## ScTeCl (space group Cccm)
r²SCAN+rVV10 results
magnetization M: 0.00 μB per atom

## La2ZnSnO6 (space group P21/c)
r²SCAN results
magnetization M: 0.00 μB per atom